Calculated properties

[transition-state theory with Eckart tunneling on CCSD(T)//ωB97X-D3(BJ)] bimolecular gas-phase abstraction step CH3 + YCl3 → CH3Cl + YCl2 (remark: not checked against measurements; a large T1 diagnostic; its basis overbinds saddles with such heavy atoms, so the barrier is probably too low): log₁₀ of the second-order rate constant (cm³ molecule⁻¹ s⁻¹) in the infinite-pressure limit at 100 °C = -33.1, log₁₀ of the second-order rate constant (cm³ molecule⁻¹ s⁻¹) in the infinite-pressure limit at 200 °C = -28.5, log₁₀ of the second-order rate constant (cm³ molecule⁻¹ s⁻¹) in the infinite-pressure limit at 300 °C = -25.7, log₁₀ of the second-order rate constant (cm³ molecule⁻¹ s⁻¹) in the infinite-pressure limit at 400 °C = -23.7
[ωB97M-V//r2SCAN+rVV10] clean GaAs(110), strained by −3.0% in its plane, neutral Al atom on Ga's site, 1.27 nm² cell (remark: r2SCAN+rVV10 missed its lab check): E(top layer) − E(layer 6) = 0.21 eV, segregation energy from the sixth atomic layer to the second atomic layer, negative if favourable = -0.03 eV, subsurface segregation energy from layer 6 to layer 3, negative if favored = 0.01 eV, E_seg(6→4), negative = favourable = 0.00 eV
[harmonic transition-state theory on optB88-vdW//rev-vdW-DF2] reaction TiCpCl3* → TiCpCl2* + Cl* on Al-terminated Al3Ti(110) precovered with 17.1 H per nm², A = 1.4 nm² (remark: the same calculation in rev-vdW-DF2 missed its lab check on clean surfaces' barriers; the layer rearranges into a higher form than its reference, and a lower one may exist; the search may have missed a lower arrangement of the layer; may be too fast, as any rise to the separated fragments isn't counted): log10 of the forward rate constant in s⁻¹ at 200 °C = 10.4, log10 of the forward rate constant in s⁻¹ at 300 °C = 10.8, log10 of the forward rate constant in s⁻¹ at 400 °C = 11.1
[ωB97M-V//ωB97X-D3(BJ)] gas-phase abstraction Pt(MeCp)(CH3)3 + CF3 → Pt(cyclo[C(CH2)CHCHCHCH])(CH3)3 + CHF3: Eckart tunneling correction factor for the highest transition state at 100 °C = 6.1, Eckart tunneling correction factor for the highest transition state at 200 °C = 3.1, Eckart tunneling correction factor for the highest transition state at 300 °C = 2.2, Eckart tunneling correction factor for the highest transition state at 400 °C = 1.8
[LC-ωPBE-D3(BJ)/SMD//B3LYP-D4] aqueous oxidation of the Si-H bond of Si-H at a corner of a ten-atom cage cut from silicon and capped with H, as on a (111) face (a cluster model of silicon) by H2O2 with NH3, +3 explicit H2O, [preassociated etchant] = 1 M, stepwise oxidation (remark: this method missed its lab check; the change with temperature is unreliable): log10 of the per-bond transition state theory rate in s⁻¹ at 80 °C with 1 M preformed etchant complex = -9.8
[optB88-vdW//rev-vdW-DF2] surface reaction SiIOCH(CH3)2(ad) → CH3CH(CH3)O(ad) + SiI(ad) on Si-terminated TiSi2(021) (C49 phase, axis order a < c < b) (remark: the same calculation in rev-vdW-DF2 missed its lab check): activation energy from the adsorbed reactant = 0.41 eV
[LDA on r2SCAN+rVV10 geometries] a free-standing (101) film of 6 cation layers cut from tetragonal (P42/nmc) Hf0.5Zr0.5O2, indexed on a 3.6 × 3.6 × 5.2 Å cell, Hf and Zr in alternate planes, with 2 H2O taken up on each face, doped with 2 Gd for Hf and 1 O vacancy per 45 Å² cell, dopants in the second cation layer at the face with the higher vacuum level before doping (remark: not checked against measurements; includes a lasting rearrangement of the host; includes a move of the O vacancy to the surface; sensitive to the arrangement of H): Δ(ΔE_vac) on doping (higher minus lower vacuum-level face of the undoped film) = -1.54 eV
[r2SCAN on HSE06 geometries] 4H-SiC (P63mc), C on Si's site next to interstitial C, 4H polytype, charge +1, spin 1/2, on the quasi-cubic site of Si, about Cs symmetry, nucleus: C with 1 C at 1.47 Å and 3 Si at 1.90 to 2.02 Å, 2.34 Å from the atom with the most spin (remark: in a test radical the isotropic part was over 25% off the all-electron value): isotropic HFCC for ¹³C = 55.2 MHz, dipolar ¹³C hyperfine coupling constant T (A∥ = a_iso + 2T) = 4.08 MHz
[LC-ωPBE-D3(BJ)/SMD//B3LYP-D4] aqueous-phase Si–Cl bond cleavage by H2O in a Si(SiH3)3–Cl cluster representing silicon after halogen etching, no further explicit solvent waters, etchant at 1 M, direct pathway, no adduct (remark: this method missed its lab check; the change with temperature is unreliable): log10 of the reaction rate per bond in 1/s from the Eyring equation for pure water at 80 °C = -4.7, log10 of the reaction rate per bond in 1/s from the Eyring equation for pure water at 160 °C = -2.2
[one-shot HSE06 on r2SCAN+rVV10 orbitals and geometries] unsupported (100) nanosheet comprising 8 cationic layers of t-HfO2 (P42/nmc), (a, b, c) = (3.6, 3.6, 5.2) Å for indexing, 2:1 F-for-O exchange on both faces, 1 O replaced per face per 37 Å² cell (remark: not checked against measurements; it may have no barrier to the lower form; only metastable; the k-mesh can miss a band edge): mean electron affinity χ of the two faces, referenced to the bulk conduction band minimum = 2.75 eV
[harmonic transition-state theory on r2SCAN+rVV10//rev-vdW-DF2] the reaction N2O* → N2* + O* on Rh(111) precovered with 9.9 O per nm², 1.01 nm² cell (remark: the same calculation in rev-vdW-DF2 missed its lab check on clean surfaces' barriers; the barrier may be far too high, as the path may not begin at the reactant's lowest pose; the layer rearranges into a higher form than its reference, and a lower one may exist; the search may have missed a lower arrangement of the layer; the slab's lower magnetic state isn't used): log10 of the forward rate constant in s⁻¹ at 200 °C = 0.0, log10 of the forward rate constant in s⁻¹ at 300 °C = 1.9, log10 of the forward rate constant in s⁻¹ at 400 °C = 3.2, log10(reaction probability per collision from the gas) at 300 °C, site blocking by the layer ignored = -9.9
[r2SCAN molecular dynamics] SiO2, recoiling Si atom, α-quartz structure, bonded to 4 O, 180-atom cell at 0 K, kicked about 3° off [11-20], 56° from pointing at a bonded neighbour, on a line that passes 0.3 Å from the Si atom 4.9 Å ahead, one trajectory after a recoil of 35.7 eV: PKA kinetic energy at t = 415.09 fs = 0.14 eV